Rb4MgP2 in R-3m / MACE-MPA-0 (machine-learned potential) (remark: without LO-TO splitting) / ω_max(Γ): 441 1/cm